| compound | symmetry | case | method | remark | result |
|---|---|---|---|---|---|
| cubic CuNiP | F-43m | - | DFT (PBEsol) | - | lowest optical phonon at the zone centre (negative if imaginary) 197.2 cm⁻¹; electron-phonon coupling constant λ 0.313; electrons' mean free path at 300 K 8.991 nm |
| tetragonal K2CaCdBi2 | P-4m2 | - | PET-OMat-S (machine-learned potential) | - | lowest optical phonon at the zone centre (negative if imaginary) 48.87 cm⁻¹; mean lattice thermal conductivity at 300 K 0.850 W/(m K); lattice thermal conductivity across the c axis at 300 K 1.036 W/(m K); lattice thermal conductivity along the c axis at 300 K 0.478 W/(m K); mean lattice thermal conductivity at 300 K with a single isotope of each element 0.853 W/(m K) |
| monoclinic ThSe2Cl2 | C2/m | biaxial ε_∥ = -1.5%, (001) plane | HSE06+D3(BJ) | - | lowest optical phonon at the zone centre (negative if imaginary) 39.58 cm⁻¹ |
| tetragonal Y3Zn2Si | P4/mmm | at the lattice parameters of Y3Zn2Ga | SevenNet-0 (machine-learned potential) | - | lowest optical phonon at the zone centre (negative if imaginary) 46.46 cm⁻¹ |
| monoclinic InGa2AlSb2As2 | Cm | -3% [001] uniaxial strain, lateral dimensions fixed | HSE06 hybrid DFT | - | lowest optical phonon at the zone centre (negative if imaginary) 48.54 cm⁻¹ |
| rhombohedral Hf2MoAl3 | R-3m | - | PET-OMat-S (machine-learned potential) | - | lowest optical phonon at the zone centre (negative if imaginary) 91.10 cm⁻¹ |
| orthorhombic strontium peroxide | Immm | - | vdW-DF2 | - | lowest optical phonon at the zone centre (negative if imaginary) 180.1 cm⁻¹ |
| orthorhombic Sc2S2Se | Immm | - | rev-vdW-DF2 | - | lowest optical phonon at the zone centre (negative if imaginary) 69.54 cm⁻¹ |
| tetragonal NbNi | P4/mmm | - | AM05 | - | lowest optical phonon at the zone centre (negative if imaginary) 189.0 cm⁻¹ |
| monoclinic Mg3HgO4 | C2/m | - | DFT (PBEsol) | - | lowest optical phonon at the zone centre (negative if imaginary) 82.07 cm⁻¹ |
| LaSc2Ga3 | P4/mmm | - | PET-OMAD-S (machine-learned potential) | - | lowest optical phonon at the zone centre (negative if imaginary) 79.76 cm⁻¹ |
| XeF2 | I4/mmm | - | vdW-DF3-opt1 | - | lowest optical phonon at the zone centre (negative if imaginary) 124.8 cm⁻¹ |
| HfNbTiN3 | P312 | - | PET-OMat-S (machine-learned potential) | - | lowest optical phonon at the zone centre (negative if imaginary) 119.8 cm⁻¹ |
| monoclinic Sn3TeS3Se2 | Cm | - | rVV10 | - | lowest optical phonon at the zone centre (negative if imaginary) 44.44 cm⁻¹ |
| tetragonal Zr4AgGa | I422 | - | r2SCAN meta-GGA | - | lowest optical phonon at the zone centre (negative if imaginary) 100.8 cm⁻¹ |
| Cd2Zn3Te5 | R3m | - | r2SCAN meta-GGA | - | lowest optical phonon at the zone centre (negative if imaginary) 23.41 cm⁻¹; mean lattice thermal conductivity at 300 K 4.473 W/(m K); lattice thermal conductivity across the c axis at 300 K 4.985 W/(m K); mean lattice thermal conductivity at 300 K with a single isotope of each element 4.579 W/(m K) |
| orthorhombic TaNb2Cr2Mo | Cmmm | biaxial ε_∥ = -1.2%, (010) plane | HSE06 hybrid DFT | - | lowest optical phonon at the zone centre (negative if imaginary) 76.32 cm⁻¹ |
| trigonal CaSn2 | P-3m1 | - | DFT-LDA | - | lowest optical phonon at the zone centre (negative if imaginary) 137.9 cm⁻¹ |
| cubic Sr3MgN | Pm-3m | - | SOGGA | - | lowest optical phonon at the zone centre (negative if imaginary) 89.35 cm⁻¹ |
| monoclinic Li2Mg2TlGaO6 | C2 | (001) biaxial strain, ε_∥ = +1.5%, ε_⊥ = 0 | DFT (PBEsol) | - | lowest optical phonon at the zone centre (negative if imaginary) 119.4 cm⁻¹; mean electronic relative permittivity 4.535; long-wavelength refractive index (mean over directions) 2.130 |
| tetragonal AgMn2GaTe4 | I-42m | at the lattice parameters of AgZn2GaTe4 | r2SCAN meta-GGA | - | lowest optical phonon at the zone centre (negative if imaginary) 28.65 cm⁻¹ |
| trigonal YAgS2 | P3m1 | - | DFT (PBEsol) | - | lowest optical phonon at the zone centre (negative if imaginary) 66.15 cm⁻¹; mean electronic relative permittivity 7.470; mean lattice thermal conductivity at 300 K 1.205 W/(m K); lattice thermal conductivity across the c axis at 300 K 1.402 W/(m K); lattice thermal conductivity along the c axis at 300 K 0.812 W/(m K); mean lattice thermal conductivity at 300 K with a single isotope of each element 1.206 W/(m K) |
| cubic WFe3 | Pm-3m | - | HISS | doubtful | lowest optical phonon at the zone centre (negative if imaginary) 165.4 cm⁻¹ |
| tetragonal MgGa2SiO6 | I4/m | - | DFT (PBEsol) | - | lowest optical phonon at the zone centre (negative if imaginary) -342.4 cm⁻¹ |